First-principles data

F2 adsorbed on a free monolayer of WSe2, coverage 0.66 per nm², reacted: split into 2 × F (on Se), 1 F-F bond opened
functional: r²SCAN+rVV10
nonlocal dispersion term of the adsorption energy: -0.16 eV